Computed values

We ran DFT-HSE06 on C_O–F_O in monoclinic HfO₂ (charge 0, spin 1/2, on the O site with 4 Hf at a mean 2.20 Å and the O site with 3 Hf at a mean 2.08 Å, about C1 symmetry, nucleus: Hf with 5 O at 2.07 to 2.17 Å, 1 F at 2.21 Å and 1 C at 2.23 Å, 2.23 Å from the atom with the most spin) (remark: this charge is never the stable one; the isotropic part lacks core polarization) and found that its smallest-magnitude principal value of the ¹⁷⁷Hf hyperfine tensor is 83.6 MHz, its ¹⁷⁷Hf principal hyperfine coupling constant (middle by magnitude) is 85.3 MHz and its hafnium-177 hyperfine interaction tensor eigenvalue farthest from zero is 122 MHz.